DFT results

## C [Fd-3m], N on C's site next to S on C's site, charge +1, atom: S with 3 C at 1.67 to 1.68 Å and 1 N at 2.15 Å, part of the defect
PBEsol ΔSCF on r2SCAN geometries results
remark: such values missed their lab check, which had only other elements; one k-point can split like atoms by about 0.3 eV
core-level S 2p binding-energy shift (relative to S on C's site at charge +2): -3.53 eV